* hexagonal YCo4B (P6/mmm), no spin: r2SCAN density 7.86 g/cm³, cohesive energy 4.94 eV/atom, states at Fermi level 1.084 per eV per atom
* cubic double perovskite Ba2HoOsO6: r2SCAN density 8.28 g/cm³, energy above competing phases -100 meV/atom